First-principles data

Calculations on the reaction [C5H7O2]* + Hf(MeCp)2Me(OMe) → Me* + [C5H7O2]Hf(MeCp)2(OMe) (Hf(MeCp)2Me(OMe) = methoxo(methyl)bis(methylcyclopentadienyl)hafnium) at a full inhibitor layer of acetylacetone (enol) (bound by Hacac + NH2* → C5H7O2* + NH3; 3.4 per nm²) on amorphous Si3N4 with 4.3 NH2 and 4.3 NH per 100 Å² of surface (1.16 nm² surface unit cell) with rev-vdW-DF2//r2SCAN+rVV10 (remark: not checked against measurements; from a constrained structure, not a true saddle; its edge-sharing tetrahedra may be unusually reactive; one patch of a glass that a learned potential made; the slab has a lower form) yield a TS energy relative to separated reactants of 5.20 eV and an activation barrier from the adsorbed state of 5.93 eV.